First-principles data

Within r2SCAN+rVV10, the etch step (*Si)2(*SiCl)GeCl + Cl2(g) → (*Si)2GeCl2 + *SiCl2 (Cl2 breaking the Ge-Si dimer bond; Ge in place of the reacting Si atom) on Si(100)(2×1)-Cl, one Cl atop each dimer atom (1.18 nm² cell) is found to have an equilibrium length of the newly formed Ge-Cl bond in the optimized product structure of 2.26 angstrom and an equilibrium length of the newly formed Si-Cl bond in the optimized product structure of 2.11 angstrom.

Cu in an interstitial position (Cu_i) in trigonal tellurium in P3121, #152 was studied in HSE06 + a hydrogenic model with r2SCAN's band mass (remark: an unsure finite-size correction; a lower state may be missing; spin-orbit coupling matters here, and is left out; less sure for a partly filled d or f shell; this method missed its lab check), where its (+1/0) charge transition level above the VBM equals 0.72 eV and its (+1/0) charge transition level below the CBM equals 0.00 eV.

TiO2 in the rutile structure with Ca on 1 of the Ti sites and 1 O site left vacant in 16 formula units (lowest arrangement found, stress-free, space group Fmm2) was studied in DD-PBE0 on r2SCAN+rVV10 geometries (remark: not checked against measurements; the rutile cell can't hold a distortion that may lower it), where its calculated band gap equals 3.34 eV.

Within HSE06//r2SCAN+rVV10, the reaction O(surface) + F2(g) → 2 F(surface) + 1/2 O2(g) on initially bare amorphous HfO2, after replacing 0.8 O per nm² by 2 F each (1.20 nm² cell) (remark: not checked against measurements; one patch of a glass that a learned potential made) is found to have a mean ΔE_rxn from zero up to this coverage of -6.05 eV.

Within DFT-LDA, the perovskite phase of SrSnO3 ((111) film at 0% biaxial strain, space group Pnma, pseudocubic axes a ≤ b ≤ c) (remark: the same calculation in PBEsol on the r2SCAN+rVV10 structure missed its lab check) is found to have an optical dielectric constant ε_opt (E ∥ a) of 4.36, an electronic dielectric constant ε∞ along b of 4.38 and a high-frequency dielectric constant along c of 4.38.

Within r2SCAN+rVV10, the reaction Mo* + 2 Hacac(g) → Mo(acac)2(g) + H2(g) at the added Mo atom (originally bonded to 4 Mo) on Mo(110) with an adatom (1.75 nm² cell) (remark: not checked against measurements) is found to have a total reaction energy per atom removed of 0.43 eV.

the gas-phase reaction [Al(OH)3]2 → 2 Al(OH)3 was studied in a collision-limit estimate on ωB97M-V//PBE0-D3(BJ) (remark: not checked against measurements), where its log10 of an upper bound on the high-pressure rate constant in s⁻¹ at 200 °C equals -8.4, its log10 of an upper bound on the high-pressure rate constant in s⁻¹ at 300 °C equals -3.7 and its log10 of an upper bound on the high-pressure rate constant in s⁻¹ at 400 °C equals -0.5.

the gas-phase electron-impact dissociative ionization e + SiF3Cl → SiF3⁺ + Cl + 2e was studied in ωB97M-V//ωB97X-D3(BJ) (remark: not checked against measurements), where its thermodynamic threshold energy at 0 K equals 14.11 eV.

Within r2SCAN-D4//PBE0-D3(BJ), the gas-phase reaction SiMe3(OMe) → SiHMe3 + HCHO (remark: not checked against measurements) is found to have a reaction enthalpy at 298 K of 196.1 kJ/mol.

a free-standing ZrO2 slab (parent phase: polar orthorhombic Pca21, orientation: (111), cation layers: 8) (polar axis c, with 4 × (O replaced by 2 F) on each face per 46 Å² cell) was studied in r2SCAN+rVV10 (remark: not checked against measurements), where its eff. coordination no., cation layer 1 from the positive-polarization side equals 6.5, its eff. coordination no., cation layer 2 from the positive-polarization side equals 6.6, its eff. coordination no., cation layer 3 from the positive-polarization side equals 6.6, its eff. coordination no., cation layer 4 from the positive-polarization side equals 6.5, its eff. coordination no., cation layer 5 from the positive-polarization side equals 6.5 and its eff. coordination no., cation layer 6 from the positive-polarization side equals 6.4.

Within a collision-limit estimate on ωB97M(2)//PBE0-D3(BJ), the gas-phase reaction TiF4(NCMe) → TiF4 + MeCN (NCMe: acetonitrile) (remark: not checked against measurements) is found to have a log10 of an upper bound on the high-pressure rate constant in s⁻¹ at 200 °C of 11.3, a log10 of an upper bound on the high-pressure rate constant in s⁻¹ at 300 °C of 12.3 and a log10 of an upper bound on the high-pressure rate constant in s⁻¹ at 400 °C of 13.0.

Within LAK on r2SCAN geometries, an O atom (bonded to 2 In and 1 Zn; to 2 In and 2 Zn without the defect; 2.79 Å from the defect) at an O vacancy holding one H (charge -1; as H on metal; the missing O was bonded to 2 In and 2 Zn; nearest metals In at 1.3 Å, In at 1.7 Å, In at 2.8 Å, Zn at 3.8 Å and Ga at 3.8 Å) in amorphous phase of In-Ga-Zn-O with 3:1:2 cation stoichiometry (remark: such values missed their lab check; a learned potential made the glass; metals trap two of the electrons, and in HSE06 such forms are almost never as stable as charge +1) is found to have an oxygen-17 quadrupolar coupling C_Q of 4.78 MHz.